{"compound": "amorphous In-Zn-O with In:Zn = 1:1", "system": "Zn atom (bonded to 4 O; 2.59 Å from the defect) at interstitial H (charge -1; as H on metal; nearest metals In at 1.8 Å, Zn at 2.3 Å, Zn at 2.6 Å, Zn at 2.7 Å and In at 3.2 Å)", "method": "LAK on r²SCAN geometries", "remark": "such values missed their lab check; a learned potential made the glass; usually not the lowest form at this charge", "⁶⁷Zn NMR quadrupolar coupling parameter C_Q [MHz]": -20.5}
{"compound": "amorphous form of InGaZnO4", "system": "Zn atom (bonded to 5 O; 3.63 Å from the defect) at interstitial H (charge +1; as a hydroxyl; nearest metals Zn at 2.4 Å, Zn at 2.5 Å, Zn at 2.6 Å, In at 2.7 Å and Zn at 2.9 Å)", "method": "r2SCAN", "remark": "such values missed their lab check; a learned potential made the glass; includes a lasting rearrangement of the glass", "⁶⁷Zn NMR quadrupolar coupling parameter C_Q [MHz]": -9.6, "electric field gradient asymmetry parameter": 0.44}
{"compound": "amorphous Ga-Zn-O with Ga:Zn = 1:1", "system": "Zn atom (bonded to 4 O; 2.94 Å from the defect) at interstitial H (charge +1; as a hydroxyl; nearest metals Zn at 2.4 Å, Zn at 2.4 Å, Zn at 2.5 Å, Ga at 2.6 Å and Ga at 2.7 Å)", "method": "r2SCAN", "remark": "such values missed their lab check; a learned potential made the glass; includes a lasting rearrangement of the glass", "⁶⁷Zn NMR quadrupolar coupling parameter C_Q [MHz]": 20.6, "electric field gradient asymmetry parameter": 0.71}
{"compound": "amorphous In-Ga-Zn oxide (In:Ga:Zn = 1:1:4)", "system": "Zn atom (bonded to 4 O; 3.01 Å from the defect) at interstitial H (charge -1; as H on metal; nearest metals In at 1.8 Å, In at 2.0 Å, Zn at 3.0 Å, Zn at 3.0 Å and Zn at 3.2 Å)", "method": "r2SCAN", "remark": "such values missed their lab check; a learned potential made the glass; usually not the lowest form at this charge; includes a lasting rearrangement of the glass", "⁶⁷Zn NMR quadrupolar coupling parameter C_Q [MHz]": 21.1, "electric field gradient asymmetry parameter": 0.59}
{"compound": "amorphous indium gallium zinc oxide with an atomic ratio of In:Ga:Zn = 3:1:2", "system": "Zn atom (bonded to 4 O; 3.94 Å from the defect) at an O vacancy (charge 0; the missing O was bonded to 2 In and 2 Zn; nearest metals Zn at 1.7 Å, In at 2.0 Å, Zn at 2.3 Å, In at 2.5 Å and In at 3.2 Å)", "method": "HSE06 on r²SCAN geometries", "remark": "such values missed their lab check; a learned potential made the glass; it may ionize in a larger cell", "⁶⁷Zn NMR quadrupolar coupling parameter C_Q [MHz]": 19.9}
{"compound": "amorphous In-Ga-Zn oxide (In:Ga:Zn = 2:1:3)", "system": "Zn atom (bonded to 4 O at 1.92 to 2.04 Å), defect-free, quenched sample 1", "method": "HSE06 on r²SCAN geometries", "remark": "such values missed their lab check; a learned potential made the glass", "⁶⁷Zn NMR quadrupolar coupling parameter C_Q [MHz]": 30.3}
{"compound": "amorphous indium gallium zinc oxide with an atomic ratio of In:Ga:Zn = 5:1:3", "system": "Zn atom (bonded to 4 O; 3.92 Å from the defect) at interstitial H (charge -1; as a hydroxyl; nearest metals Zn at 2.4 Å, In at 2.5 Å, In at 2.6 Å, In at 2.9 Å and In at 3.1 Å)", "method": "LAK on r²SCAN geometries", "remark": "such values missed their lab check; a learned potential made the glass; it may ionize in a larger cell; metals trap two of the electrons, and in HSE06 such forms are almost never as stable as charge +1; includes a lasting rearrangement of the glass", "⁶⁷Zn NMR quadrupolar coupling parameter C_Q [MHz]": 24.7}
{"compound": "amorphous indium gallium zinc oxide with an atomic ratio of In:Ga:Zn = 1:1:2", "system": "Zn atom (bonded to 4 O and 1 H; to 4 O without the defect; 1.68 Å from the defect) at interstitial H (charge -1; as H on metal; nearest metals Zn at 1.7 Å, Zn at 1.7 Å, Ga at 2.5 Å, Zn at 3.0 Å and Ga at 3.2 Å)", "method": "HSE06 on r²SCAN geometries", "remark": "such values missed their lab check; a learned potential made the glass; usually not the lowest form at this charge", "⁶⁷Zn NMR quadrupolar coupling parameter C_Q [MHz]": 23.7}
{"compound": "amorphous In-Zn-O with In:Zn = 1:3", "system": "Zn atom (bonded to 4 O at 1.92 to 2.05 Å), no defects, quench #1", "method": "r²SCAN with semicore states", "remark": "such values missed their lab check; a learned potential made the glass", "⁶⁷Zn NMR quadrupolar coupling parameter C_Q [MHz]": 17.7}
{"compound": "amorphous indium gallium zinc oxide with an atomic ratio of In:Ga:Zn = 1:3:6", "system": "Zn atom (bonded to 4 O at 1.87 to 2.02 Å), no defects, quench #4", "method": "HSE06 on r²SCAN geometries", "remark": "such values missed their lab check; a learned potential made the glass; the sign means little, as η is near 1", "⁶⁷Zn NMR quadrupolar coupling parameter C_Q [MHz]": -15.9}
{"compound": "amorphous In-Zn-O with In:Zn = 1:2", "system": "Zn atom (bonded to 5 O at 1.99 to 2.21 Å), no defects, quench #2", "method": "HSE06 on r²SCAN geometries", "remark": "such values missed their lab check; a learned potential made the glass", "⁶⁷Zn NMR quadrupolar coupling parameter C_Q [MHz]": 11.9}
{"compound": "amorphous In-Zn-O with In:Zn = 1:5", "system": "Zn atom (with a share of the trapped electrons; neighbours O at 1.95, 1.97 and 1.99 Å; nearest metal Zn at 2.63 Å; 2.49 Å from the defect) at interstitial H (charge -1; as a hydroxyl; nearest metals Zn at 2.4 Å, Zn at 2.5 Å, Zn at 2.5 Å, Zn at 2.6 Å and Zn at 2.7 Å)", "method": "HSE06 on r²SCAN geometries", "remark": "such values missed their lab check; a learned potential made the glass; metals trap two of the electrons, and in HSE06 such forms are almost never as stable as charge +1; includes a lasting rearrangement of the glass; the sign means little, as η is near 1", "⁶⁷Zn NMR quadrupolar coupling parameter C_Q [MHz]": 7.8, "electric field gradient asymmetry parameter": 0.95}
{"compound": "amorphous indium gallium zinc oxide with an atomic ratio of In:Ga:Zn = 5:1:6", "system": "Zn atom (bonded to 4 O; 3.61 Å from the defect) at interstitial H (charge +1; as a hydroxyl; nearest metals Zn at 2.6 Å, Ga at 2.7 Å, Zn at 2.8 Å, Zn at 2.8 Å and In at 2.9 Å)", "method": "HSE06 on r²SCAN geometries", "remark": "such values missed their lab check; a learned potential made the glass", "⁶⁷Zn NMR quadrupolar coupling parameter C_Q [MHz]": -17.5}
{"compound": "amorphous indium gallium zinc oxide with an atomic ratio of In:Ga:Zn = 1:4:1", "system": "Zn atom (neighbours O at 1.94, 1.95, 2.26 and 2.36 Å; H at 1.58 Å; nearest metal Ga at 2.92 Å; 1.58 Å from the defect) at interstitial H (charge -1; as H on metal; nearest metals Zn at 1.6 Å, Ga at 1.8 Å, Ga at 2.7 Å, Ga at 3.4 Å and Ga at 3.4 Å)", "method": "HSE06 on r²SCAN geometries", "remark": "such values missed their lab check; a learned potential made the glass; usually not the lowest form at this charge", "⁶⁷Zn NMR quadrupolar coupling parameter C_Q [MHz]": 28.9, "electric field gradient asymmetry parameter": 0.66}
{"compound": "amorphous In-Zn oxide (In:Zn = 5:1)", "system": "Zn atom (bonded to 4 O at 1.93 to 2.03 Å), defect-free, quenched sample 1", "method": "HSE06 on r²SCAN geometries", "remark": "such values missed their lab check; a learned potential made the glass", "⁶⁷Zn NMR quadrupolar coupling parameter C_Q [MHz]": 22.1}
{"compound": "amorphous indium gallium zinc oxide with an atomic ratio of In:Ga:Zn = 4:2:3", "system": "Zn atom (bonded to 3 O at 1.80 to 1.97 Å), no defects, quench #1", "method": "r²SCAN with semicore states", "remark": "such values missed their lab check; a learned potential made the glass", "⁶⁷Zn NMR quadrupolar coupling parameter C_Q [MHz]": 52.2}
{"compound": "amorphous In-Ga-Zn oxide (In:Ga:Zn = 1:2:1)", "system": "Zn atom (bonded to 4 O; to 5 O without the defect; 3.63 Å from the defect) at an O vacancy holding two H (charge +2; as one H on metal and a hydroxyl; the missing O was bonded to 1 In, 2 Ga and 1 Zn; nearest metals Ga at 1.7 Å, Ga at 2.2 Å, In at 2.4 Å, Zn at 2.5 Å and Zn at 3.6 Å)", "method": "HSE06 on r²SCAN geometries", "remark": "such values missed their lab check; a learned potential made the glass; the sign means little, as η is near 1", "⁶⁷Zn NMR quadrupolar coupling parameter C_Q [MHz]": 31.7}
{"compound": "amorphous Ga-Zn oxide (Ga:Zn = 1:2)", "system": "Zn atom (bonded to 5 O; to 4 O without the defect; 2.52 Å from the defect) at interstitial H (charge +1; as a hydroxyl; nearest metals Ga at 2.4 Å, Zn at 2.5 Å, Zn at 2.5 Å, Zn at 2.6 Å and Zn at 2.8 Å)", "method": "HSE06 on r²SCAN geometries", "remark": "such values missed their lab check; a learned potential made the glass; includes a lasting rearrangement of the glass", "⁶⁷Zn NMR quadrupolar coupling parameter C_Q [MHz]": -17.3}
{"compound": "amorphous In-Zn-O with In:Zn = 2:1", "system": "Zn atom (bonded to 4 O; 1.87 Å from the defect) at an O vacancy (charge +2; the missing O was bonded to 3 In and 1 Zn; nearest metals Zn at 1.9 Å, In at 2.1 Å, In at 2.4 Å, In at 2.9 Å and In at 3.3 Å)", "method": "LAK on r²SCAN geometries", "remark": "such values missed their lab check; a learned potential made the glass; includes a lasting rearrangement of the glass", "⁶⁷Zn NMR quadrupolar coupling parameter C_Q [MHz]": -11.5}
{"compound": "amorphous indium gallium zinc oxide with an atomic ratio of In:Ga:Zn = 4:1:1", "system": "Zn atom (bonded to 5 O; to 4 O without the defect; 2.46 Å from the defect) at interstitial H (charge -1; as a hydroxyl; nearest metals Zn at 2.5 Å, In at 2.8 Å, In at 2.8 Å, Ga at 3.0 Å and Ga at 3.1 Å)", "method": "LAK on r²SCAN geometries", "remark": "such values missed their lab check; a learned potential made the glass; it may ionize in a larger cell; metals trap two of the electrons, and in HSE06 such forms are almost never as stable as charge +1", "⁶⁷Zn NMR quadrupolar coupling parameter C_Q [MHz]": -30.7}
{"compound": "amorphous indium gallium zinc oxide with an atomic ratio of In:Ga:Zn = 1:3:2", "system": "Zn atom (bonded to 4 O at 1.90 to 2.04 Å), no defects, quench #5", "method": "r2SCAN", "remark": "such values missed their lab check; a learned potential made the glass; the sign means little, as η is near 1", "⁶⁷Zn NMR quadrupolar coupling parameter C_Q [MHz]": 20.6, "electric field gradient asymmetry parameter": 0.97}
{"compound": "amorphous In-Ga-Zn oxide (In:Ga:Zn = 2:1:1)", "system": "Zn atom (with a share of the trapped electrons; neighbours O at 1.92 and 1.95 Å; nearest metal Ga at 2.45 Å; 1.55 Å from the defect) at an O vacancy (charge 0; the missing O was bonded to 1 In, 1 Ga and 1 Zn; nearest metals Zn at 1.5 Å, Ga at 1.7 Å, In at 2.1 Å, Ga at 2.9 Å and Zn at 3.5 Å)", "method": "LAK on r²SCAN geometries", "remark": "such values missed their lab check; a learned potential made the glass", "⁶⁷Zn NMR quadrupolar coupling parameter C_Q [MHz]": 45.9, "electric field gradient asymmetry parameter": 0.47}
{"compound": "amorphous indium gallium zinc oxide with an atomic ratio of In:Ga:Zn = 2:3:1", "system": "Zn atom (bonded to 4 O at 1.91 to 2.11 Å), no defects, quench #2", "method": "r2SCAN", "remark": "such values missed their lab check; a learned potential made the glass", "⁶⁷Zn NMR quadrupolar coupling parameter C_Q [MHz]": 15.4, "electric field gradient asymmetry parameter": 0.29}
{"compound": "amorphous indium gallium zinc oxide with an atomic ratio of In:Ga:Zn = 2:1:2", "system": "Zn atom (bonded to 4 O at 1.94 to 2.04 Å), no defects, quench #4", "method": "HSE06 on r²SCAN geometries", "remark": "such values missed their lab check; a learned potential made the glass", "⁶⁷Zn NMR quadrupolar coupling parameter C_Q [MHz]": -17.4}